DFT results

Calculations on BaMg$_{2}$N$_{2}$ (space group P-3m1) with LAK yield a volume of 15.9 Å3/atom.
Calculations on CdPb$_{2}$SSe$_{2}$ (space group Cmc2$_{1}$) with PET-MAD-S 1.6 (machine-learned potential) yield a volume of 28.2 Å3/atom.
With PET-MAD-S 1.6 (machine-learned potential), we obtain for SrCuSi (space group I41md) a volume of 22.3 Å3/atom.
With SevenNet-0 (machine-learned potential), we obtain for SrAuSi2P3 (space group P21/m) a volume of 23.0 Å3/atom.
Calculations on La$_{3}$Au (space group P4/mmm) with r2SCAN yield a volume of 31.5 Å3/atom.
With vdW-DF, we obtain for ZnCdSSe (space group Cm) (P = 0.5 GPa) a volume of 26.4 Å3/atom.
With LDA, we obtain for CsRbLi$_{2}$Te$_{2}$ (space group P4mm) a volume of 31.2 Å3/atom.
Calculations on ScIrPtSn (space group I-4m2) with HSE06 yield a volume of 16.8 Å3/atom.
With PBEsol, we obtain for RbSnAs (space group R3m) a volume of 32.9 Å3/atom.
Calculations on LiMgSb (space group P6$_{3}$mc) with WC yield a volume of 23.7 Å3/atom.
With GFN1-xTB (tight binding), we obtain for Pb$_{4}$SeTe$_{3}$ (space group P4/mmm) a volume of 29.2 Å3/atom.
With MACE-MPA-0 (machine-learned potential), we obtain for Ba$_{2}$RuN$_{2}$ (space group I4/mmm) a volume of 23.6 Å3/atom.
With r2SCAN+D3(BJ), we obtain for Hf$_{3}$S$_{2}$SeTe$_{3}$ (space group R3) ((0001)-plane biaxial strain: -2%) a volume of 26.3 Å3/atom.
Calculations on PbSiTeO$_{6}$ (space group P312) with r2SCAN yield a volume of 13.1 Å3/atom.
With r2SCAN, we obtain for Ca$_{2}$AuPd (space group Fm-3m) a volume of 22.5 Å3/atom.
Calculations on La4Pt2Cu3Ag3 (space group Fmm2) with r2SCAN+rVV10 yield a volume of 22.4 Å3/atom.